Task: estimate the DFT-PBE result for KLaTi₂O₆ (Amm2) (+2% [001] uniaxial strain, lateral dimensions fixed).
Answer: static dielectric constant 153.4

Q: What does DFT-PBE give for CsCl-type CsH (Pm-3m)?
A: The static dielectric constant is 18.0.

Task: estimate the DFT-PBE result for aluminum oxide (R3m) (+2.4% uniaxial deformation along [0001]).
Answer: static dielectric constant 20.2
Experimentally, unstrained Al2O3 (phase not stated) has a static permittivity of 10 (alumina).

Task: estimate the PBE+D3(BJ) result for gallium(III) nitride.
Answer: static dielectric constant 10.6
When it is measured, the static permittivity is 8.9 (wurtzite, 298 K).

Q: What does DFT-PBE give for Mg₃SeTe₂ (P3m1)?
A: The static dielectric constant is 8.0.

Task: estimate the DFT-PBE result for zinc blende boron antimonide.
Answer: static dielectric constant 12.1

Task: estimate the DFT-PBE result for disilicon dinitride oxide (Cmc2₁) (+0.5% uniaxial deformation along [001]).
Answer: static dielectric constant 6.2
When Si2N2O (Cmc21) is measured, the static permittivity is 6.1 (ceramic, sintered with lithium oxide additive).

Task: estimate the PBE+D3(BJ) result for Ge₂CO₂ (I4̄m2) (-0.8% equibiaxial strain in (001)).
Answer: static dielectric constant 8.9

Task: estimate the DFT-PBEsol result for B1 magnesium telluride.
Answer: static dielectric constant 22.3
When MgTe (β, wurtzite, P63mc) is measured, the static permittivity is 6.1.

Q: What does r²SCAN+D4 give for wurtzite InP (P63mc) (-1% uniaxial strain along [0001]) (remark: doubtful)?
A: The static dielectric constant is 11.9.
Measurements on unstrained InP (F-43m) find a static permittivity of 12.5 (300 K, semi-insulating, microwave transmission interference).

Task: estimate the PBE+D3(BJ) result for CaCdCl₄ (P2/m).
Answer: static dielectric constant 6.3

Q: What does PBE+D3(BJ) give for CdI2-type magnesium bromide (-1% equibiaxial strain in (0001))?
A: The static dielectric constant is 6.1.

Task: estimate the DFT-PBEsol result for Ba₂ZrSnO₆ (P4/mmm) (-1.5% uniaxial deformation along [001]).
Answer: static dielectric constant 33.2

Q: What does DFT-PBEsol give for ordered Ge₀.₂₅Si₀.₇₅C (P3m1) (-0.5% equibiaxial strain in (0001))?
A: The static dielectric constant is 10.6.

Q: What does DFT-PBE give for aluminum arsenide (keeping the AlP lattice)?
A: The static dielectric constant is 10.6.
Measurements on unstrained AlAs (zincblende, F-43m) find a static permittivity of 10.1 (298 K).

Task: estimate the DFT-PBE result for ScAlIn2N4 (P2/m) (remark: doubtful).
Answer: static dielectric constant 51.6